Simulation summary

DFT-HSE06 predicts that monoclinic TaNb3N4 [Cm] has a formation enthalpy of -1.26 eV per atom.

DFT-HSE06 gives cubic BAs [F-43m] (remark: doubtful: it includes the strain energy of another functional's geometry) a formation enthalpy of -0.12 eV per atom.

r2SCAN+D3(BJ) predicts that Cd2ZnS2Te [P3m1] has a formation enthalpy of -0.67 eV per atom.

PET-OMat-S (machine-learned potential) predicts that rhombohedral ZnPbAs2 [R3m] has a formation enthalpy of -0.01 eV per atom.

rev-vdW-DF2 gives Mg6Al2N [Fm-3m] a formation enthalpy of -0.21 eV per atom.

DFT-HSE06 predicts that tetragonal PbGe3 [P-4m2] (remark: doubtful: it includes the strain energy of another functional's geometry) has a formation enthalpy of 0.19 eV per atom.

DFT-PBEsol predicts that orthorhombic Ni6SnPb [Cmmm] has a formation enthalpy of -0.03 eV per atom.

LAK predicts that tetragonal Ag2HgGeTe4 [I-42m] (remark: doubtful: it includes the strain energy of another functional's geometry) has a formation enthalpy of -0.10 eV per atom.

DFT-HSE06 gives triclinic Cs2Hg3Hf2S8 [P-1] a formation enthalpy of -1.05 eV per atom.

DFT-HSE06 predicts that orthorhombic Ga2AlPAs2 [Imm2] (remark: doubtful: it includes the strain energy of another functional's geometry) has a formation enthalpy of -0.54 eV per atom.

DFT (LDA) predicts that orthorhombic molybdenum nickel boride (remark: doubtful: it includes the strain energy of another functional's geometry) has a formation enthalpy of -0.54 eV per atom.

PET-OMat-S (machine-learned potential) gives tetragonal YPtAuAg [I-4m2] a formation enthalpy of -0.67 eV per atom.

PET-MAD-S 1.6 (machine-learned potential) gives LuCuSi [P63mc] (remark: doubtful) a formation enthalpy of -0.69 eV per atom.

optB88-vdW gives orthorhombic Ti4Si3Pt [Cmmm] (remark: doubtful: it includes the strain energy of another functional's geometry) a formation enthalpy of -0.62 eV per atom.

RPA@PBEsol predicts that trigonal MnSeF [P3m1] (remark: doubtful: it includes the strain energy of another functional's geometry) has a formation enthalpy of -1.36 eV per atom.

DFT-r2SCAN predicts that tetragonal NbAgGa2 [P4/mmm] has a formation enthalpy of -0.18 eV per atom.

BLYP predicts that K3Cd2Cl7 [I4/mmm] (remark: doubtful: it includes the strain energy of another functional's geometry) has a formation enthalpy of -1.55 eV per atom.

MACE-MPA-0 (machine-learned potential) gives tetragonal BaAuIn5 [P4/mmm] a formation enthalpy of -0.28 eV per atom.

DFT-PBEsol predicts that rhombohedral Ba3W2O9 [R-3m] has a formation enthalpy of -2.78 eV per atom.

DFT-r2SCAN gives trigonal AlSc4InN6 [P3m1] a formation enthalpy of -1.63 eV per atom.

PET-OMAD-S (machine-learned potential) predicts that tetragonal Cd3SnSeTe3 [P4/mmm] has a formation enthalpy of -0.30 eV per atom.

As measured, KAlO2 (Pbca) has a formation enthalpy of -1141 kJ/mol, or -2.956 eV/atom (298 K). DFT-r2SCAN gives monoclinic KAlO2 (potassium aluminate) [C2] a formation enthalpy of -2.61 eV per atom.

DFT-PBEsol predicts that trigonal Hf2Ti2CN3 [P3m1] has a formation enthalpy of -1.52 eV per atom.

PET-MAD-S 1.6 (machine-learned potential) gives W2CSi [Imm2] a formation enthalpy of 0.26 eV per atom.